epsilon-Cu3Sn (space group Pmmn) / r²SCAN / Cu a-axis RMS displacement at 298 K: 0.091 Å / square root of the b-axis mean-square displacement of Cu at 298 K: 0.105 Å / rms displacement of Cu along c at 298 K: 0.110 Å / Sn a-axis RMS displacement at 298 K: 0.085 Å / square root of the b-axis mean-square displacement of Sn at 298 K: 0.081 Å / rms displacement of Sn along c at 298 K: 0.088 Å
MgCO3 (space group P321) / r²SCAN / rms displacement of Mg along c at 298 K: 0.082 Å / root-mean-square displacement of magnesium perpendicular to the c axis at 298 K: 0.076 Å / rms displacement of C along c at 298 K: 0.075 Å / root-mean-square displacement of carbon perpendicular to the c axis at 298 K: 0.069 Å / rms displacement of O along c at 298 K: 0.096 Å / root-mean-square displacement of oxygen perpendicular to the c axis at 298 K: 0.077 Å
sodium aluminum germanide NaAlGe (space group P4/nmm) / r²SCAN / rms displacement of Na along c at 298 K: 0.133 Å / root-mean-square displacement of sodium perpendicular to the c axis at 298 K: 0.146 Å / rms displacement of Al along c at 298 K: 0.111 Å / root-mean-square displacement of aluminum perpendicular to the c axis at 298 K: 0.091 Å / rms displacement of Ge along c at 298 K: 0.099 Å / root-mean-square displacement of germanium perpendicular to the c axis at 298 K: 0.097 Å
Ba2Y3Si2O8F5 (space group Pba2) / r²SCAN / Ba a-axis RMS displacement at 298 K: 0.091 Å / square root of the b-axis mean-square displacement of Ba at 298 K: 0.093 Å / rms displacement of Ba along c at 298 K: 0.093 Å / Y a-axis RMS displacement at 298 K: 0.066 Å / square root of the b-axis mean-square displacement of Y at 298 K: 0.066 Å / rms displacement of Y along c at 298 K: 0.079 Å
BiGa3(BO3)4 (space group R32) / r²SCAN / rms displacement of Bi along c at 298 K: 0.079 Å / root-mean-square displacement of bismuth perpendicular to the c axis at 298 K: 0.073 Å / rms displacement of Ga along c at 298 K: 0.065 Å / root-mean-square displacement of gallium perpendicular to the c axis at 298 K: 0.062 Å / rms displacement of B along c at 298 K: 0.076 Å / root-mean-square displacement of boron perpendicular to the c axis at 298 K: 0.063 Å
CdI2-type MgI2 (space group P-3m1) / r2SCAN+rVV10 / rms displacement of Mg along c at 298 K: 0.165 Å / root-mean-square displacement of magnesium perpendicular to the c axis at 298 K: 0.130 Å / rms displacement of I along c at 298 K: 0.140 Å / root-mean-square displacement of iodine perpendicular to the c axis at 298 K: 0.127 Å
MnFeGaO4 (space group Imma) / r2SCAN+U / Ga a-axis RMS displacement at 298 K: 0.062 Å / square root of the b-axis mean-square displacement of Ga at 298 K: 0.070 Å / rms displacement of Ga along c at 298 K: 0.066 Å / O a-axis RMS displacement at 298 K: 0.072 Å / square root of the b-axis mean-square displacement of O at 298 K: 0.074 Å / rms displacement of O along c at 298 K: 0.073 Å
calcite-type vanadium(III) borate / r2SCAN+U / rms displacement of V along c at 298 K: 0.058 Å / root-mean-square displacement of vanadium perpendicular to the c axis at 298 K: 0.054 Å / rms displacement of B along c at 298 K: 0.071 Å / root-mean-square displacement of boron perpendicular to the c axis at 298 K: 0.060 Å / rms displacement of O along c at 298 K: 0.077 Å / root-mean-square displacement of oxygen perpendicular to the c axis at 298 K: 0.063 Å
V3S (space group I-42m) / r²SCAN / rms displacement of V along c at 298 K: 0.063 Å / root-mean-square displacement of vanadium perpendicular to the c axis at 298 K: 0.065 Å / rms displacement of S along c at 298 K: 0.063 Å / root-mean-square displacement of sulfur perpendicular to the c axis at 298 K: 0.072 Å
double perovskite Sr2MgOsO6 / r²SCAN / rms displacement of O along c at 298 K: 0.101 Å / root-mean-square displacement of oxygen perpendicular to the c axis at 298 K: 0.096 Å
magnesium platinum scandium oxide MgPtSc2O6 (space group R-3) / r²SCAN / rms displacement of O along c at 298 K: 0.080 Å / root-mean-square displacement of oxygen perpendicular to the c axis at 298 K: 0.070 Å
cesium rubidium fluoride Cs2RbF3 (space group I4/mmm) / r²SCAN / rms displacement of Cs along c at 298 K: 0.153 Å / root-mean-square displacement of cesium perpendicular to the c axis at 298 K: 0.145 Å / rms displacement of Rb along c at 298 K: 0.142 Å / root-mean-square displacement of rubidium perpendicular to the c axis at 298 K: 0.168 Å / rms displacement of F along c at 298 K: 0.165 Å / root-mean-square displacement of fluorine perpendicular to the c axis at 298 K: 0.169 Å